O3 adsorbed on bare C54-TiSi2(001), coverage 0.64 per nm², reacted: split into 3 × O (on Si and Ti), 2 O-O bonds opened by r2SCAN+rVV10 (remark: not checked against measurements; may include a relaxation of the slab itself; the thin slab distorts; the surface is metastable, as it has a lower form) → reaction energy for chemisorption from the gas, with reaction at the surface (negative = exothermic) -14.66 eV
rhombohedral ZnInGaO4 (#160), Li substituting for Ga (Li_Ga), ordered host, defect charge -2, defect density 1E20/cm³, carrier scattering of phonons omitted, direction-averaged by PBEsol (partly with r2SCAN force constants) + T-matrix and Boltzmann transport (remark: the same calculation in r2SCAN missed its lab check on dopants that give free carriers; the defect's scattering is probably a little low; the real, disordered material conducts heat much less well) → lattice thermal conductivity at 300 K with defect scattering from force-constant changes only 19.2 W/(m·K)
fluorinated β-Ga2O3(010), with 2.9 terminal F and 8.7 bridging F per nm², surface Ga atom (bonded to 3 O and F; 3.0 Å below the surface's top heavy atom; one of 4 alike) by r2SCAN ΔSCF on r2SCAN+rVV10 geometries (remark: its lab check passed, but had no case like this; the surface is metastable, as it has a lower form; its calibration, in a metal, may not carry over) → Ga 2p3/2 photoelectron peak position on a vacuum-referenced binding-energy scale calibrated with one experimental line 1124.95 eV
Ge atom inserted into amorphous Ti37Al27C36, starting positions at the largest voids, after relaxation, mean over sites by PBEsol on r2SCAN geometries (remark: not checked against measurements; a learned potential made the glass) → formation energy with μ_Ge = E(bulk Ge) 0.21 eV
unsupported (011) nanosheet comprising 8 cationic layers of m-ZrO2 (P21/c), 3 HCl adsorbed on each surface per 38 Å² cell by r2SCAN+rVV10 (remark: not checked against measurements) → average M–OH bond length for surface OH coordinated to 3 cations 2.25 Å, ⟨q_Bader⟩ of μ_3-OH at the surface -0.71 e, ⟨M–H2O⟩ bond length for surface H2O on 1 metal center 2.27 Å, ⟨q_Bader⟩ of μ_1-H2O at the surface 0.03 e
SF6 on the AlN(0001) surface with 3/4 ML NH2 and 1/4 ML NH3 on the top Al atoms, molecularly adsorbed at 1.00 per nm² by r2SCAN+rVV10 (remark: not checked against measurements; the slab has an unscreened polarization field) → electronic adsorption energy ΔE_ads, exothermic negative -0.26 eV
neutral Pd atom interacting with a second neutral Pd atom in vacuum, zero of energy at infinitely separated atoms, lowest electronic state obtained by scalar-relativistic r2SCAN (remark: not checked against measurements) → interaction energy at a separation of 0.35 Å 8368.0 eV, interaction energy at a separation of 0.4 Å 5733.2 eV, interaction energy at a separation of 0.45 Å 4095.8 eV, interaction energy at a separation of 0.5 Å 3025.9 eV, interaction energy at a separation of 0.6 Å 1726.1 eV, interaction energy at a separation of 0.7 Å 990.5 eV
bare RuAl(110), O atom (in C3H9OSi; bonded to Si, and to 2 Al and Ru of the surface) of reacted SiMe3(OMe) (split into C3H9OSi (on Al and Ru) and CH3 (on Al and Ru)), coverage 1.00 per nm² by PBEsol ΔSCF on r2SCAN+rVV10 geometries (remark: its lab check passed, but had no case like this; other products may be lower) → binding energy E_b of the oxygen 1s level with respect to the Fermi energy after calibration to one experimental line 531.45 eV
solid Ga(PMe3)H3, molecular solid, P21/m, 2 f.u. per primitive cell by rev-vdW-DF2 → average Ga-P bond distance 2.408 Å, minimum intermolecular H–H distance 2.42 Å, nearest C–H distance between neighboring molecules 3.12 Å, minimum intermolecular C–C distance 3.80 Å, nearest Ga–C distance between neighboring molecules 3.99 Å
gaseous MoMe(CO)3⁺, singlet, cation of: tricarbonyl(methyl)molybdenum by ωB97M-V//ωB97X-D3(BJ) → S–T gap E_triplet − E_singlet (without ZPVE) 0.23 eV
O vacancy decorated with NH near the interface of amorphous Al2O3 on amorphous InGaZnO4, 6.4 Å deep in a-InGaZnO4, measured from interface 1 by r2SCAN (remark: one site in one model; the defect moves or rebonds away from this site; a lower structure may be missing; the passivant doesn't stay bonded at the defect; includes a wider rearrangement of the stack; not checked against measurements) → energy gain upon attaching a gas-phase NH radical (E_F − E_VBM = 0 in amorphous InGaZnO4) 3.01 eV, NH binding energy E_b (vs. free radical, positive = bound, E_F at a-InGaZnO4 midgap) 1.50 eV
rock salt-type Al0.75Sc0.25N:Gd (4.17% of cations), fully relaxed Al34Sc12Gd2N48 supercell, one special quasi-random structure by r2SCAN+rVV10 → mean atomic charge of Al from Bader analysis 2.52 e, mean atomic charge of Sc from Bader analysis 1.89 e, mean atomic charge of Gd from Bader analysis 1.87 e, mean atomic charge of N from Bader analysis -2.34 e
N-Ga3 dangling bond near the polar GaN/Si3N4 interfaces, 0.9 Å into the GaN from interface 2, the N face, (000-1), of GaN against Si3N4, total charge 0, reaction: N• + H2 → N-H + H by LC-ωPBE (remark: one path at one site in one model; the released atom ends up bonded, not free; an end point may not be fully relaxed; not checked against measurements) → ΔE_IS vs. DB⁰ + H2(g) 0.13 eV, reaction energy from isolated reactants to isolated products -0.46 eV
tetragonal PdBe12 (#139), r2SCAN-relaxed structure by r2SCAN → resistivity–mean free path product for transport along a, constant-λ approximation 24.6 ×10⁻¹⁶ Ω m², c-axis ρ₀λ figure of merit in the constant-mean-free-path approximation 15.8 ×10⁻¹⁶ Ω m², resistivity-mean free path product ρλ in the constant-λ approximation (from the orientationally averaged conductivity) 20.7 ×10⁻¹⁶ Ω m²
hafnon (HfSiO4), complex formed by H at an interstitial site and B substituting for Si (H_i–B_Si), most stable configuration of each charge state by DD-r2SCAN (remark: not checked against measurements) → Ω_rel at q = 0 -2.4 Å3, biaxial strain coefficient of the formation energy, (001) plane, tensile strain positive, charge state q = 0 6 meV/%, lowest slope of formation energy vs. tensile strain among defect orientations, uniaxial stress along [100], charge 0 -38 meV/%, strain derivative of the defect formation energy for uniaxial stress along [100] (tensile strain positive), charge state 0, maximum over defect orientations 44 meV/%
combined attack of HF and H3O⁺ on a WO2(OH)-OWO2OH cluster representing WO3 with W–O bond rupture in aqueous medium, etchant conc. 1 M, its parts pre-associated, 3 added explicit waters, alternate to the lowest path located, metal takes up the entering group first by LC-ωPBE-D3(BJ)/SMD//B3LYP-D4 (remark: this method missed its lab check; the metal has fewer neighbors than in many solids, so may react far more easily than its film; the metal may hold too few waters; ωB97M-V's barriers on metals are below measured ones; forms with a further bridge, which can be much lower, were left out) → ΔG‡(25 °C, largest rise from reactants or any earlier minimum) 50.3 kJ/mol